* amorphous gallium zinc oxide with an atomic Ga:Zn ratio of 5:1, O atom (neighbours Ga at 1.83 Å (which has 4 O), Ga at 1.90 Å (3 O), Zn at 1.99 Å (4 O); 3.01 Å from the defect) at an O vacancy (charge 0; the missing O was bonded to 2 Ga and 1 Zn; nearest metals Ga at 1.6 Å, Ga at 1.8 Å, Zn at 2.5 Å, Ga at 3.0 Å and Ga at 3.3 Å), 1 eV broadening applied, energy calibrant: measured ZnO peak: r2SCAN with a full core hole (remark: such values missed their lab check; a learned potential made the glass) photon energy at which the O K-edge absorption cross section first reaches 0.25 Mb 531.94 eV, absorption-weighted mean photon energy ⟨E⟩ at the O K edge from 528 to 548 eV 538.88 eV, X-ray absorption peak energy Ep (O K edge, 1st of 3 peaks) 534.8 eV, energy of the 2nd of 3 maxima in the oxygen K-edge X-ray absorption spectrum 540.7 eV, O K-edge absorption peak energy (3rd of 3 peaks) 544.4 eV